Computed values

Compound & Symmetry & Functional & ħω_p (intraband, unscreened) [eV] & Minimum unscreened ħω_p over polarizations [eV] & Lowest bulk plasmon energy [eV] & Localised surface plasmon Q factor (−ε_1/ε_2) for 633 nm light & Opaque-surface solar absorptance α_sol [%] & Fraction of daylight transmitted by a 10-nm-thick film [%] \\
\hline
rhombohedral Mg₃IrZn₈ & R3m & r2SCAN & 3.65 & 3.60 & 13.74 & 0.05 & 37 & 12 \\